1. indium gallium zinc oxide (P2/m), W-N pair (WIn–NO), chemically ordered alloy: PBE0 (+/2+) level relative to the valence band maximum 2.83 eV
2. barium aluminum niobate (Fm$\bar{3}$m), Tm on the Ba site (TmBa): r2SCAN with HSE06 band edges (remark: further charges may be stable) ZPL (h⁺ capture at q = 0) 3.81 eV, lattice relaxation energy for hole capture by the 0 charge state 0.94 eV, ⟨ħω⟩ (h⁺ capture, initial q = 0) 78 meV, lower bound on the Huang–Rhys factor S for hole capture in charge state 0 12.1, classical energy barrier for hole capture by multiphonon emission at charge 0 2.20 eV, peak emission energy E$_{em}$ for hole capture at charge 0 (if radiative) 2.87 eV
3. cuprous aluminum tetrabromide (P$\bar{4}$2c), Br interstitial ($\mathrm{Br_{i}}$): DD-RSH-CAM acceptor ionization energy (-/0) 3.51 eV, (-/0) level's depth below the conduction band minimum 2.60 eV
4. B-Ta2O5 (C2/c), Na on Ta's site: DD-RSH-CAM ZPL (e⁻ capture at q = -3) 3.02 eV, reorganisation energy λ for electron capture by a centre of charge -3 2.15 eV, mean phonon energy of the q → q − 1 electron-capture transition with q = -3 62 meV, lower-bound Huang-Rhys factor for capture of an electron by the defect with charge -3 34.5, classical barrier for electron capture by multiphonon emission at a center of charge -3 0.09 eV
5. (0001) Be$_2$(BO$_3$)F surface (R$\bar{3}$c), a half-occupied layer of F termination above Be, from the bulk band edges: r2SCAN meta-GGA E$_{vac}$ − E$_{VBM}$ 10.27 eV
6. dibarium titanate (P2$_1$/c), interstitial H atom ($\mathrm{H_{i}}$), under the most favorable growth conditions for the defect: r2SCAN with HSE06 band edges defect formation energy ΔH$_D$,q (q = +1, E$_F$ = E$_V$) -2.17 eV, defect formation energy ΔH$_D$,q (q = -1, E$_F$ = E$_V$) 5.45 eV
7. PrPt intermetallic (Cmcm), (110) slab, Pr termination above Pt: r2SCAN meta-GGA out-of-plane displacement of outer praseodymium atoms (positive away from the slab centre) -0.16 Å
8. Nb4Ni2N (Fd-3m), dilute Si solute: r2SCAN meta-GGA (remark: it replaces Ni; with a chemical potential of -0.68 eV for the replaced atom) dissolution energy from the elemental solute -1.81 eV
9. barium indium nitride (Ba$_{19}$In$_9$N$_9$) (C2/m), (100) slab, 2 Ba termination above N: r2SCAN+rVV10 WF 2.47 eV
10. quartz (silicon(IV) oxide) (P3$_2$21), interstitial F atom ($\mathrm{F_{i}}$), under the most favorable growth conditions for the defect: r2SCAN with HSE06 band edges defect formation energy ΔH$_D$,q (q = +1, E$_F$ = E$_V$) 2.03 eV, defect formation energy ΔH$_D$,q (q = 0, E$_F$ = E$_V$) 3.30 eV, defect formation energy ΔH$_D$,q (q = -1, E$_F$ = E$_V$) 5.45 eV
11. RuAl$_6$ intermetallic (Cmcm), (001) slab, Al termination above RuAl$_2$: r2SCAN meta-GGA WF 4.36 eV
12. C8H6AgN3O2 (P21/c, no. 14): r2SCAN+rVV10 exfoliation energy normalised by in-plane area 15.2 meV/Å^2, E$_{exf}$ 13 meV per atom, monolayer ionization potential 4.78 eV, monolayer electron affinity χ 2.37 eV, vertical distance between the top and bottom atoms of a layer 11.93 Å
13. (111) PbGe(PO$_4$)$_2$ surface (C2/c), 2 O termination above Pb, from the bulk band edges: r2SCAN meta-GGA conduction band minimum below the vacuum level 3.34 eV
14. mercury lead phosphide (HgPbP$_{14}$) (Pnma), Si on the P site (SiP), Wyckoff position 4c at (0.09, 0.25, 0.39), growth conditions giving the defect its lowest formation energy: r2SCAN with HSE06 band edges (remark: further charges may be stable) defect formation energy ΔH$_D$,q (q = 0, E$_F$ = E$_V$) 1.25 eV, defect formation energy ΔH$_D$,q (q = -1, E$_F$ = E$_V$) 2.07 eV
15. Ba$_2$NdSbO$_6$ (R$\bar{3}$), interstitial H atom ($\mathrm{H_{i}}$): r2SCAN with HSE06 band edges (remark: 4f levels left out) (-/+) level relative to the valence band maximum 3.94 eV, (-/+) level's depth below the conduction band minimum 1.79 eV
16. titanium iridium bismuth arsenide (Ti$_2$Ir$_2$BiAs) (Pm), Ti-site vacancy (VTi), 1b position, fractional coordinates 0.61, 0.5, 0.88, optimal growth conditions for forming the defect: r2SCAN with HSE06 band edges (remark: further charges may be stable) defect formation energy ΔH$_D$,q (q = +1, E$_F$ = E$_V$) 2.40 eV, defect formation energy ΔH$_D$,q (q = 0, E$_F$ = E$_V$) 2.68 eV, defect formation energy ΔH$_D$,q (q = -1, E$_F$ = E$_V$) 2.98 eV, defect formation energy ΔH$_D$,q (q = -3, E$_F$ = E$_V$) 3.77 eV, defect formation energy ΔH$_D$,q (q = -4, E$_F$ = E$_V$) 4.34 eV
17. lanthanum copper gallium selenide (La$_2$CuGaSe$_5$) (Cmc2$_1$), Mg on the La site (MgLa), Wyckoff position 4a (0, 0.12, 0): HSE06 hybrid DFT acceptor ionization energy (-/0) 0.03 eV, (-/0) level's depth below the conduction band minimum 1.37 eV
18. AgMg2AlS4 (I-42m), Ag migration by the vacancy mechanism, charge: 1, path: the easiest: HSE06 on a learned potential's paths migration barrier E$_m$ 1.34 eV
19. (110) Ag$_3$Rh(PO$_4$)$_2$ surface (C2/m), AgO (out of AgPO) termination above P (out of AgPO) and 2 O, from the bulk band edges: HSE06 hybrid DFT E$_{vac}$ − E$_{VBM}$ 7.00 eV
20. W$_2$Rh$_3$Zn intermetallic (P4/mmm), (101) slab, WRh termination above RhZn: r2SCAN meta-GGA WF 4.28 eV
21. GdBe13 (Fm-3c), (110) surface, ending in half a plane of GdBe over Be: r2SCAN meta-GGA WF 3.81 eV
22. monoclinic hafnium(IV) oxide, $\mathrm{Zr_{i}}$ diffusion, q = +4: HSE06 hybrid DFT (remark: this method missed its lab check) barrier height for migration in the [1 0 0] direction 2.29 eV
23. (111) Tb$_2$CuGe$_4$O$_{12}$ surface (P$\bar{1}$), GeO termination above O, from the bulk band edges: r2SCAN meta-GGA (remark: 4f levels left out) E$_{vac}$ − E$_{VBM}$ 7.28 eV
24. indium aluminum phosphide (InAlP$_2$) (I$\bar{4}$2d), P-site vacancy (VP): r2SCAN with HSE06 band edges (remark: further charges may be stable) ZPL (h⁺ capture at q = -1) 1.49 eV, lattice relaxation energy for hole capture by the -1 charge state 0.44 eV, ⟨ħω⟩ (h⁺ capture, initial q = -1) 21 meV, lower bound on the Huang–Rhys factor S for hole capture in charge state -1 20.7, classical energy barrier for hole capture by multiphonon emission at charge -1 0.62 eV, peak emission energy E$_{em}$ for hole capture at charge -1 (if radiative) 1.05 eV